DFT results

compound	space group	case	method	remark	result
NiGeO3	R-3	(11-20) surface, 4.9 Å film	GGA-PBEsol	-	surface energy γ 1.45 J/m²
SbGaS₂Te	Cc	Bi_{Te} center, 1-in-6 replacement	r²SCAN	doubtful: it includes the strain energy of another functional's geometry	substitution energy 0.84 eV
Mg2Cd3Se2Te3	Cm	(010) surface, 4.5 Å film	HSE	-	EA 3.12 eV
(110) AuPdCa₂ surface	Fm3̄m	film thickness 7.5 Å	HSE	doubtful	density of states within about 0.2 eV of the Fermi energy 0.345 states/eV per atom
Al₆AsSb₅	Cm	Sb_{Al}[0] center (site 3 of 6), supercell size: 48 atoms	HSE	-	average nearest-neighbor outward relaxation at the defect site 0.257 angstrom; maximum change in position of a host atom 0.330 angstrom
InGa3PAs3	R3m	(11-20) surface, 10.1 Å film	AM05	-	calculated bandgap energy 0.94 eV
(100) PtIrTiMg surface	I4̄m2	film thickness 10.3 Å	HSE	-	E_vac − EF 4.51 eV
Ni₂Pt₉Co	P4/mmm	-	r²SCAN	-	cell length a 3.856 angstrom; c-axis length 11.58 angstrom
(100) titanium orthosilicate surface	P4̄2₁m	film thickness 4.4 Å	HSE12	-	calculated Eg^dir 5.608 eV
ZnMg₃SrO₅	Cm	-	DFT-LDA	doubtful: it includes the strain energy of another functional's geometry	ΔEf -2.77 eV/atom
MgZnCd3STe4	Cc	-	r²SCAN	-	ΔEf -0.71 eV/atom
ScPtZn	Cmcm	neutral Zn interstitial, 36-atom cell, from the pure elements	HSE	doubtful: it includes the strain energy of another functional's geometry	E_form 1.60 eV
Pd₃LaS₄	Pm3̄n	S_{Pd}[0] center, 32-atom host supercell, chemical potentials taken from the elemental phases	GGA-PBEsol	-	E_form 1.45 eV
Pt₄Rh₄Mo	I4/mmm	-	MACE-MPA-0 (machine-learned potential)	-	average volume per atom 14.9 Å3/atom
(100) CoCr₂C surface	Pnma	film thickness 7.7 Å	DFT-LDA	-	density of states within about 0.2 eV of the Fermi energy 1.259 states/eV per atom; spin polarization near the Fermi level -5.29 %; highest spin magnetic moment among all atomic sites 0.789 μB
WRuNi2	I-4m2	(100) surface, 5.5 Å film	GGA-PBEsol	-	surface energy γ 3.26 J/m²
La6SiP2Se3	C2/m	-	HSE	-	density of states within about 0.4 eV of the Fermi energy 0.279 states/eV per atom
(110) RhGdSi surface	Pnma	film thickness 3.7 Å	GGA-PBEsol	-	density of states within about 0.2 eV of the Fermi energy 0.777 states/eV per atom; spin polarization near the Fermi level -21.40 %; highest spin magnetic moment among all atomic sites 6.991 μB
(010) PdMgF₄ surface	Cmmm	film thickness 13.3 Å	SevenNet-l3i5 (machine-learned potential)	-	surface energy γ 0.24 J/m²
InFeGa	Cmcm	-	r²SCAN	-	net spin moment 0.66 μ_B/atom
Be4CdTe5	I-4m2	(100) surface, 4.1 Å film	HISS+SOC	doubtful: it includes the strain energy of another functional's geometry	surface energy γ 0.29 J/m²
ZnAuMgBa	R3m	-	r²SCAN+SOC	-	ΔEf -0.47 eV/atom
alpha-PbO2-type manganese difluoride	-	Al_{Mn} center, 1-in-8 replacement	PBEsol+DMFT	-	largest persistent d-electron local moment in the paramagnet 4.929 μB; maximum equal-time d-shell moment 4.936 μB
KPbF2Br	C2/c	Rb substituting for K, 1 in 6	DD-PBE0	-	calculated largest spacing between adjacent energy levels near the Fermi level 6.383 eV; calculated energy gap between occupied and unoccupied states 6.383 eV